At the r²SCAN level, Pa2PN5 in C2/c shows a calculated smallest valence-to-conduction band separation at the same k-point of 1.98 eV and a bandgap calculated with spin–orbit coupling (SOC) of 1.89 eV.